First-principles data

We ran r²SCAN+rVV10 on the reaction N-H* + Hf(NMe2)4 → N-Hf(NMe2)3* + HNMe2 (Hf(NMe2)4 = tetrakis(dimethylamido)hafnium) on (0001)-oriented β-Si3N4 surface exposing 6.0 Si-H sites/nm² and 6.0 NH sites/nm² (simulation cell cross-section 1.50 nm²) and found that its length of the new Hf-N bond in the product is 2.19 Å.